Calculated properties

formula, system, theory, remark, result
GaAs (gallium arsenide), "nearest-neighbor Be_{Ga}–Se_{As} pair, charge 0, C3v symmetry, local vibrational mode: the 2nd highest of 2", HSE06 at r2SCAN's lattice, -, "harmonic wavenumber (64-site cell, one k-point) 390 cm-1"
amorphous In-Ga-Zn-O (In:Ga:Zn = 1:1:4), "O atom (bonded to 1 In and 2 Ga; 3.86 Å from the defect) at interstitial H (charge +1; as a hydroxyl; nearest metals Zn at 2.3 Å, Ga at 2.4 Å, Zn at 2.5 Å, Ga at 2.6 Å and Zn at 3.1 Å)", DFT (r2SCAN), such values missed their lab check; a learned potential made the glass; includes a lasting rearrangement of the glass, quadrupole coupling C_Q of ¹⁷O 4.61 MHz; field-gradient asymmetry η 0.22